First-principles data

a shorted capacitor of wurtzite Zn0.67Mg0.33O (0001) between N-ended NbN(111) electrodes, 8 cation planes thick, ordered alloy with zigzag chains of the rarer cation, rock-salt NbN strained to fit the film, abrupt single-domain model, at the interface that the polarization points away from / r²SCAN+rVV10 (remark: not checked against measurements; an electrode reconstructed) / number of contacts from film Mg to electrode Nb, normalized by interface area: 3.7 per nm² / shortest distance from a film magnesium atom to an electrode niobium atom: 3.01 angstrom / average length of interfacial contacts between Mg atoms of the film and Nb atoms of the electrode: 3.01 angstrom